Calculated properties

Within r2SCAN on r2SCAN+rVV10 geometries, a surface O atom (bonded to H and Si, and to Zr of the adsorbate; level with the adsorbate-free surface's top heavy atom) beside the adsorbed product of the step O-ZrCl3* + NH3 → O-ZrCl2(NH2)* + HCl (earlier: ZrCl4 binds at O-H and loses Cl as HCl) on α-cristobalite SiO2(101) with 4.9 single silanols per nm² (coverage 0.61 per nm²) (remark: the product may have lower forms) is found to have a ground-state partial charge on O from Bader analysis of -1.47 e and a Bader charge on core-ionised O, counting the hole's positive charge of -1.04 e.
Within r2SCAN, Cl on O's site in monoclinic ZrO2 (P21/c) (charge -1, on the O site with 3 Zr at 2.05 to 2.16 Å) is found to have a q_Bader(Zr) for one atom 5.2 Å from the defect center of 2.57 e and a q_Bader(Zr) for one atom 5.3 Å from the defect center of 2.51 e.
Within scalar-relativistic r2SCAN, an isolated pair of neutral Si and Ta atoms (lowest electronic state found, the interaction energy over the bare nuclei's repulsion) (remark: not checked against measurements; lacks spin-orbit coupling, which matters here) is found to have a screening function of the repulsive pair potential at 0.9 Å of 0.0113, a screening function of the repulsive pair potential at 1 Å of 0.00795, a screening function of the repulsive pair potential at 1.1 Å of 0.00551, a screening function of the repulsive pair potential at 1.2 Å of 0.00380, a screening function of the repulsive pair potential at 1.3 Å of 0.00261 and a screening function of the repulsive pair potential at 1.4 Å of 0.00178.
Within HSE06, C(i) migration in zircon (ZrSiO4) (path: the lowest for long-range travel along one line, charge +4) (remark: not checked against measurements) is found to have an activation barrier for hopping of 2.10 eV.
Within ωB97M-V//r2SCAN+rVV10, PCl3 on the 2×1 reconstructed Si(100) surface terminated by one Cl per dimer atom (coverage 0.85 per nm², intact) (remark: not checked against measurements) is found to have an adsorption energy (negative if bound) of -0.34 eV.
SiHOH adsorbed on Mo(111) was studied in optB88-vdW//rev-vdW-DF2 (remark: the same calculation in rev-vdW-DF2 missed its lab check), where its formation energy (gas-phase references: H2O, SiH4, H2) equals -2.87 eV.
Within r2SCAN with HSE06 band edges + a polaron self-interaction correction, an yttrium-for-aluminum substitution (YAl) in α-Al2O3 (in the growth that favours it most, with chemical potentials relative to the elements of -1.83 eV for Y and -0.02 eV for Al) (remark: not checked against measurements) is found to have a charge-state +1 formation energy (E_F at the VB maximum) of 1.76 eV.
A Zn atom (bonded to 4 O; 2.99 Å from the defect) at an O vacancy holding one H (charge +1; as H on metal; the missing O was bonded to 2 In and 1 Zn; nearest metals In at 1.9 Å, In at 2.0 Å, In at 3.2 Å, Zn at 3.4 Å and In at 3.4 Å) in InGaZnO4 (amorphous, low density, 5.53 g/cm³) was studied in LAK on r2SCAN geometries (remark: such values missed their lab check; a learned potential made the glass; includes a lasting rearrangement of the glass), where its ⁶⁷Zn NQCC (C_Q) equals -13.4 MHz.
the splitting of the Ge–H bond in Ge(GeH3)2F–H (a cluster mimicking Ge) on reaction with HF under aqueous conditions (3 further explicit waters, etchant at 1 mol/L, associative path) was studied in ωB97M-V/SMD//B3LYP-D4 (remark: this method missed its lab check; in ωB97M-V/SMD it lies below a neighboring minimum, so is no barrier from that side), where its Gibbs energy change at 25 °C on going from the separated reactants to transition state 1 (Ge-F formation accompanied by 2 H transfers) equals 44.0 kJ/mol.
the aqueous equilibrium [Sn(H2O)6]⁴⁺ + F⁻ ⇌ [SnF(H2O)5]³⁺ + H2O was studied in DLPNO-CCSD(T)/CBS//B3LYP-D4 plus ωB97M-V/SMD solvation with no outer waters (remark: the same calculation in ωB97M-V/SMD missed its lab check; the method's mean absolute error on like measurements is 9.5 log units), where its log stability constant (log₁₀ K) at 25 °C equals 34.9.
Within transition-state theory on ωB97M-V//r2SCAN+rVV10, N,N-dimethylaniline adsorbed on OH-terminated amorphous HfO2 (6.7 OH nm⁻²) (1.19 nm² cell) (remark: not checked against measurements; one patch of a glass that a learned potential made) is found to have an Arrhenius parameter E_a of molecular desorption at 250 °C of 1.27 eV, a base-10 logarithm of the rate constant for desorption of the intact molecule in s⁻¹ at 150 °C of 3.6, a base-10 logarithm of the rate constant for desorption of the intact molecule in s⁻¹ at 250 °C of 6.5, a base-10 logarithm of the rate constant for desorption of the intact molecule in s⁻¹ at 350 °C of 8.5 and a base-10 logarithm of the rate constant for desorption of the intact molecule in s⁻¹ at 450 °C of 9.8.
Within r2SCAN+rVV10 on rescaled rev-vdW-DF2 geometries, one Ge solute atom at a substitutional site 5.2 Å under the FM Ni(100) surface (remark: the same calculation in rev-vdW-DF2 missed its lab check on pure metals) is found to have an incorporation energy of Ge in place of Ni with respect to crystalline Ge and ferromagnetic crystalline Ni of -0.82 eV.
Within LAK on r2SCAN geometries, an In atom (bonded to 5 O; 3.16 Å from the defect) at interstitial H (charge +1; as a hydroxyl; nearest metals Zn at 2.4 Å, In at 2.5 Å, Zn at 2.6 Å, In at 2.7 Å and Zn at 2.7 Å) in amorphous In-Zn oxide (In:Zn = 1:1) (remark: such values missed their lab check, which had only other elements; a learned potential made the glass; includes a lasting rearrangement of the glass) is found to have a C_Q(¹¹⁵In) of -313 MHz.
Interstitial H (charge +1; 5.9 Å into the amorphous HfO2 from the interface; nearest its centre are H at 0.0 Å, O at 1.0 Å and O at 1.9 Å) in a stack of a-HfO2-coated MoS2 monolayer was studied in PBEsol on HSE06+D3(BJ) geometries (remark: atoms' shifts narrowly missed their lab check; one small model of the interface), where its initial-state O 1s core-electron binding energy shift (ΔCEBE) induced by the defect on one atom lying 3.5 Å from its centre, the lower in value of 2 classes at that radius equals 0.10 eV, its defect-induced O 1s core-level binding energy shift (initial-state approximation, single atom at 3.5 Å from the defect centre, higher-valued of 2 groups there) equals 0.16 eV and its defect-induced initial-state O 1s CLS of a single atom at 3.6 Å from the centre of the defect equals 0.08 eV.
A cerium-for-silicon substitution (CeSi) in β-Si3N4 (in the growth that favours it most, with chemical potentials relative to the elements of -3.08 eV for Ce and -1.6 eV for Si) was studied in r2SCAN with HSE06 band edges (remark: not converged with the cell's size; not checked against measurements), where its charge-state +1 formation energy (E_F at the VB maximum) equals 3.74 eV, its charge-state 0 formation energy (E_F at the VB maximum) equals 4.41 eV, its charge-state -1 formation energy (E_F at the VB maximum) equals 7.76 eV, its charge-state -2 formation energy (E_F at the VB maximum) equals 13.48 eV and its formation energy (E_F = E_g/2) equals 4.41 eV.
A ruthenium-for-molybdenum substitution (RuMo) in MoP (P-6m2) (rich limits set by the pure elements or spontaneous vacancies, ignoring other compounds) was studied in RPBE on r2SCAN geometries (remark: not checked against measurements), where its solution energy of Ru under Mo-rich conditions, relative to bulk Ru equals 0.84 eV and its solution energy of Ru under P-rich conditions, relative to bulk Ru equals -0.41 eV.
Within r2SCAN, Cl at the Σ9 symmetric tilt grain boundary with [1-10] tilt axis and (114) habit plane in fcc Cu (most stable site, one solute atom per 1.08 nm²) is found to have a nearest Cu neighbor distance of the Cl solute of 2.59 angstrom, a Bader charge of the chlorine solute of -0.60 e and a Voronoi atomic volume of segregated Cl of 14.2 Å3.
Within RPA@PBEsol//r2SCAN+rVV10, the reaction HCl(g) → HCl(surface, split or whole) on initially clean GaN(10-10) with 1.0 adsorbed HCl molecules per nm² (0.99 nm² cell) (remark: not checked against measurements) is found to have a ΔE_r averaged over coverage from 0 to this value of -2.96 eV.
Within ωB97M-V//ωB97X-D3(BJ), gaseous SnH3(OMe) (name: trihydrido(methoxo)tin) is found to have an O 2p contribution to the hole orbital after ionisation without geometry relaxation of 74 %, a H 1s contribution to the hole orbital after ionisation without geometry relaxation of 20 %, a C 2p contribution to the hole orbital after ionisation without geometry relaxation of 4 % and a hole-orbital RMS radius (vertical ionisation) of 1.5 angstrom.
Sn on Ga's site in zinc-blende GaP (F-43m) was studied in DD-RSH-CAM (remark: a lower state may be missing; a further charge may be stable; this method missed its lab check), where its most positive stable charge state equals 1 e.
An O atom (bonded to 1 In, 1 Ga and 1 Zn at 1.95 to 2.07 Å) in a-InGaZnO (In:Ga:Zn = 4:2:3) (defect-free, quenched sample 6) was studied in r2SCAN with semicore states (remark: such values missed their lab check; a learned potential made the glass), where its ¹⁷O quadrupolar coupling constant C_Q equals 3.44 MHz.
Within rev-vdW-DF2//r2SCAN+rVV10, the reaction Hf(NEtMe)4 → C12H31HfN4* + H* (by C-H scission; Hf(NEtMe)4 = tetrakis(ethylmethylamido)hafnium) at a full inhibitor layer of acetylacetone (enol) (bound by Hacac → C5H7O2* + ½ H2; 2.5 per nm²) on clean Ru(0001) (1.57 nm² cell) (remark: not checked against measurements; a product has no bond to the surface, and might desorb; the inhibitors move aside, over an unknown barrier) is found to have an energy of the adsorbed products relative to the separated reactants of 0.02 eV.
Within ωB97M-V/SMD//B3LYP-D4 with 12 explicit outer waters, the monocation [Fe(H2P2O7)(H2O)4]⁺ in water solution (octahedral, sextet, ligand bound by 2 phosphoryl O, protonated at phosphoryl O ×2; ligand, in any protonation state: pyrophosphate) is found to have a total IAO charge on the outer water molecules of 0.67 e.
the splitting of adsorbed CHCHC into adsorbed CCHC and one hydrogen adatom on the silicon-terminated (210) face of TiSi (axis lengths b < c < a) was studied in r2SCAN+rVV10//rev-vdW-DF2 (remark: not checked against measurements), where its reaction energy E_rxn, non-interacting separate adsorbates equals 0.54 eV.
Within HSE06, a beryllium-for-silicon substitution (BeSi) in sinoite (Si2ON2) (with the pure elements as reservoirs) (remark: not checked against measurements) is found to have a formation energy (E_F = E_g/2) of 1.86 eV, a defect charge state q (E_F at midgap) of -2 e, a charge-state 0 formation energy (E_F at the VB maximum) of 5.10 eV, a charge-state -1 formation energy (E_F at the VB maximum) of 6.46 eV and a charge-state -2 formation energy (E_F at the VB maximum) of 8.46 eV.
Within r2SCAN+rVV10//rev-vdW-DF2, N adlayer on the Al-terminated Al3Ta(110) surface (1.4 nm² cell) (remark: not checked against measurements; may be too high, as it was run without spin) is found to have an average formation energy per adsorbate with respect to N2 gas, 0.7 adsorbates/nm² of -0.86 eV and an average formation energy per adsorbate with respect to N2 gas, 2.2 adsorbates/nm² of -1.00 eV.
Within r2SCAN+rVV10, the short-circuited Ag/BaTiO3/Ag heterostructure (tetragonal P4mm film, all layers (001)-oriented) (16 cation planes thick, ending in TiO2 below and BaO above, fcc Ag strained to fit the film, abrupt single-domain model, polarized toward the top interface, reached by spontaneous reversal from the opposite polarity, planes counted from the interface that the polarization points away from) (remark: not checked against measurements) is found to have a DOS(E_F) of cation plane 1 of 0.070 per eV per cation, a DOS(E_F) of cation plane 2 of 0.0020 per eV per cation, a DOS(E_F) of cation plane 3 of 0.040 per eV per cation, a DOS(E_F) of cation plane 4 of 0.00061 per eV per cation, a DOS(E_F) of cation plane 5 of 0.057 per eV per cation and a DOS(E_F) of cation plane 6 of 0.00075 per eV per cation.
Within CCSD(T)//ωB97X-D3(BJ), gaseous Zn(NH2)2 (name: diamidozinc) (remark: not checked against measurements) is found to have a vertical ionization energy of 9.31 eV and an IP_ad of 8.81 eV.
Sc-doped polar orthorhombic ZrO2 (Pca2₁) with Sc on 6.25% of cation sites and charge-compensating vacancies on 1.56% of O sites ((001) film at -3% biaxial strain, one quasi-random Zr30Sc2O63 cell, single domain, axis 1 the long one and 3 along the polarization as counted from fluorite) was studied in r2SCAN+rVV10 (remark: not checked against measurements), where its stiffness tensor element c11 equals 447 GPa, its stiffness tensor element c22 equals 383 GPa, its stiffness tensor element c33 equals 423 GPa, its stiffness tensor element c23 equals 161 GPa, its stiffness tensor element c13 equals 144 GPa and its stiffness tensor element c12 equals 220 GPa.
An aluminum-for-tin substitution (AlSn) in rutile SnO2 (charge +1, spin 1, about C1 symmetry, nucleus: Sn with 6 O at 2.06 to 2.08 Å, 4.67 Å from the atom with the most spin) was studied in r2SCAN on HSE06 geometries, where its ∫(ρ↑ − ρ↓) dV over the atom's Voronoi cell equals 0.000 electrons.
WF6 adsorbed on a full inhibitor layer of acetylacetone (enol) (bound by Hacac → C5H7O2* + ½ H2; 3.4 per nm²), less one molecule per cell, on clean (100) surface of TiN (1.78 nm² cell) was studied in rev-vdW-DF2//r2SCAN+rVV10 (remark: not checked against measurements; it binds more strongly between the inhibitors; its electronic state is in doubt; the adsorbed precursor is ionized, so this holds only at about one per cell), where its molecular E_ads, negative for exothermic adsorption equals -1.01 eV.
Within r2SCAN+rVV10, the reaction HfCp(NMe2)3 → C11H22HfN3* + H* (by C-H scission, on the surface's metal atoms; HfCp(NMe2)3 = (cyclopentadienyl)tris(dimethylamido)hafnium) on (110)-oriented W with a (2×1) superstructure of O in threefold hollows (one O per two surface W atoms) (1.13 nm² cell) (remark: crowded by its periodic images) is found to have a d_TS(C–H) of the bond cleaved in the reaction of 1.57 angstrom and a lower bound on the imaginary frequency along the reaction coordinate at the transition state of 1009 1/cm.